Computed values

According to PBEsol, a Pt_{Ni} center in Hf₄NiSi (I422) (1 in 4) (remark: doubtful: the average over energy may be far from the value at the Fermi level itself, and can even change the other way) has a DOS within ~0.4 eV of E_F of 1.036 states/eV per atom. According to r²SCAN, Pd3B (P6322) has a DOS within ~0.4 eV of E_F of 0.348 states/eV per atom, a G_VRH of 47.20 GPa, a VRH Young's modulus of 130.5 GPa, a stiffness matrix element C11 of 248.1 GPa, a stiffness matrix element C12 of 164.9 GPa and a stiffness matrix element C13 of 154.1 GPa. According to r²SCAN+rVV10, the (11-20) surface of IrRh2CoAl4 (R-3m) (8.3 Å film) has a vacuum work function of 5.1 eV. According to r²SCAN, the (001) facet of Ag₅In₄ (P1̄) (8.8 Å film) has a mean nearest-neighbor separation of 2.811 Å, a film thickness (nucleus to nucleus) of 7.136 Å and a minimum interatomic distance of 2.780 Å. According to MS-PBEl, a neutral V_{Ti} center (6-fold site) in Ba₂Ti₅O₉ (P4/mmm) (32-atom cell) has a DOS within ~0.4 eV of E_F of 0.295 states/eV per atom. At the HSE06 level, the (010) facet of MgBe₂Te₃ (Cc) (6.3 Å film) shows a surface energy γ of 0.4 J m-2. At the rev-vdW-DF2 level, Pt₃Cu₄Al (R3m) shows a DOS within ~0.4 eV of E_F of 0.556 states/eV per atom. At the r²SCAN level, a neutral V_{Mo} center in MoMnGaC (P6₃mc) (32-atom cell, from the pure elements) shows a formation enthalpy of 1.7 eV. At the r²SCAN level, the (112̄0) facet of PdSn (P6₃/mmc) (6.1 Å film) shows a calculated energy gap of 0.0 eV. Experiment gives bulk PdSn (B31, Pnma) a band gap of 0 eV (a metal, no gap). According to r²SCAN, Ta₄V₃ (P6/mmm) has a unit cell dimension a of 4.969 Å and a lattice constant c of 5.292 Å. At the PBEsol level, Pd substituting for Al in YAlO3 (Pnma) (1 in 8) shows a net magnetic moment of the simulation cell (spin only) of 1 Bohr magnetons and a maximum spin magnetic moment on a single atom of 0.548 Bohr magnetons. According to PBEsol, the (11-20) surface of AuSnBi (P3m1) (4.2 Å film) has a DOS within ~0.2 eV of E_F of 0.672 states/eV per atom. According to r²SCAN, a Pb_{In} center (6-fold site) in brownmillerite Ba₂In₂O₅ (1 in 8) (remark: doubtful) has a net magnetic moment of the simulation cell (spin only) of 0.111 Bohr magnetons and a maximum spin magnetic moment on a single atom of 0.021 Bohr magnetons. At the r²SCAN level, HfMn₄Al (F4̄3m) shows a DOS within ~0.4 eV of E_F of 1.028 states/eV per atom, a spin polarization near the Fermi level of 26.82 % and a maximum spin magnetic moment on a single atom of 1.036 Bohr magnetons. At the r²SCAN level, the (110) facet of WPt₅Cu₄ (P4/mmm) (5.9 Å film) shows a vacuum work function of 5.2 eV. According to r²SCAN, the (0001) facet of Fe₆ZrGe₄ (R3̄m) (13.1 Å film) (remark: not the ground state) has a net magnetic moment μ of 1.5 μB/atom. According to EAM (force field), W₂Pd₃Pt₃ (C222) has a maximum zone-centre phonon frequency ω_max of the modelled cell of 193.8 cm⁻¹ and a WPd₃–WPt₃ mixing energy (I4/mmm endmembers as reference) of -9.748 meV atom⁻¹. At the PBEsol level, a neutral Ge_{Ru} center in MgRuCoGe (F4̄3m) (32-atom cell) shows a DOS within ~0.4 eV of E_F of 0.457 states/eV per atom. According to DD-RSH-CAM, a Te_{S} center in Cu₂B₂SSe₃ (C2) (1 in 4) has a calculated largest energy gap near the Fermi level of 2.583 eV and a calculated HOMO-LUMO gap of 2.583 eV. According to BEEF-vdW, an As_{Sn} center in Pd₆SnBi₂ (Cm) (1 in 4) has a DOS within ~0.4 eV of E_F of 0.379 states/eV per atom. At the rev-vdW-DF2 level, the (100) surface of Ga2SbS4 (I4/m) (10.8 Å film) shows a calculated energy gap of 0.0 eV. At the LDA level, WTiMo₂Se₈ (Imm2) shows a DOS within ~0.4 eV of E_F of 0.352 states/eV per atom. At the SOGGA level, a neutral Co_{La} center in LaCo (P6₃/mmc) (32-atom cell) shows a DOS within ~0.4 eV of E_F of 0.921 states/eV per atom, a spin polarization near the Fermi level of -11.84 % and a maximum spin magnetic moment on a single atom of 1.488 Bohr magnetons. At the PBEsol level, Ag5Al2 (R-3m) shows an enthalpy of formation of -0.1 eV per atom. According to PBEsol, the (11-20) surface of Y2HfN3 (P-3m1) (10.0 Å film) has a DOS within ~0.2 eV of E_F of 0.361 states/eV per atom. At the PBEsol level, the (112̄0) facet of ordered In₀.₄Al₀.₆P (R3m) (8.0 Å film) shows a VBM depth below vacuum of 5.5 eV. At the r²SCAN+SOC level, VRh2Pt (Ama2) shows a calculated energy gap of 0.0 eV. At the r²SCAN level, NaTmS₂ (R3̄m) shows a maximum spin magnetic moment on a single atom of 1.896 Bohr magnetons. According to HISS, the (110) facet of Fe₃Co₂Ni (P4mm) (5.2 Å film) has a calculated energy gap of 0.0 eV. At the PBEsol level, a neutral Zn vacancy in HfAgZn (I4mm) (27-atom cell) shows a DOS within ~0.4 eV of E_F of 0.765 states/eV per atom. At the PET-MAD-S 1.6 (machine-learned potential) level, the (110) facet of IrSnSe (P2₁/c) (8.6 Å film) shows a surface energy γ of 1.2 J m-2. According to PBEsol, a Si_{N} center in rock-salt YN (Fm3̄m) (1 in 27) (remark: doubtful: the moment doesn't fit the electron count, so bands are partly filled on this k-mesh) has a net magnetic moment of the simulation cell (spin only) of 1.222 Bohr magnetons and a maximum spin magnetic moment on a single atom of 0.372 Bohr magnetons.